rhombohedral Sb (space group R-3m) by r²SCAN (remark: doubtful) -> energy relative to the Pm-3m structure -74.44 meV/atom
white tin (Sn) by SevenNet-l3i5 (machine-learned potential) -> energy relative to the Pm-3m structure -19.33 meV/atom
cubic ZrPbO3, Pmmm initial structure by MACE-MPA-0 (machine-learned potential) -> energy relative to the Pm-3m structure 0.00 meV/atom
NbNaO3 (space group Pm) by SevenNet-0 (machine-learned potential) (remark: doubtful) -> energy relative to the Pm-3m structure -13.05 meV/atom
rhombohedral TiBaO3 by LDA -> energy relative to the Pm-3m structure -1.93 meV/atom
AlYO3 (space group Imma) by PW91 (remark: doubtful: it includes the strain energy of another functional's geometry) -> energy relative to the Pm-3m structure -106.1 meV/atom
S (space group P3121) by PBE+D3(BJ) -> energy relative to the Pm-3m structure -393.1 meV/atom
macedonite (TiPbO3) by r²SCAN -> energy relative to the Pm-3m structure -21.30 meV/atom
WInO3 (space group Pm-3m), initially R3c by LAK (remark: doubtful: it includes the strain energy of another functional's geometry) -> energy relative to the Pm-3m structure -0.02 meV/atom